DFT results

When an O atom (neighbours Ga at 1.83 Å (which has 4 O), Zn at 1.99 Å (4 O), In at 2.06 Å (4 O); 2.72 Å from the defect) at an O vacancy (charge +1; the missing O was bonded to 3 In; nearest metals In at 1.9 Å, In at 2.0 Å, In at 2.6 Å, Ga at 2.9 Å and In at 3.1 Å) in underdense amorphous InGaZnO4 of density 5.53 g/cm³ is calculated with HSE06 on r2SCAN geometries (remark: not checked against measurements; a learned potential made the glass; this form is never the stable one in HSE06), the ¹⁷O Fermi contact term is -45.2 MHz, the principal value of A(¹⁷O) with the smallest magnitude is -29.5 MHz, the ¹⁷O hyperfine coupling Ayy (intermediate-magnitude principal value) is -29.9 MHz and the largest-magnitude ¹⁷O A-tensor principal component is -76.3 MHz.